Calculated properties

With HSE06 hybrid DFT, we obtain for an N vacancy with added H and F near the interface of Si3N4 on the polar faces of GaN (1.4 Å into the GaN from interface 1, the Ga face, (0001), of GaN against Si3N4) (remark: one site in one model; shallow levels aren't counted) a stable charge state q at EF = EV (GaN) of 3 e and a stable charge state for the Fermi level at the GaN conduction band minimum of 1 e.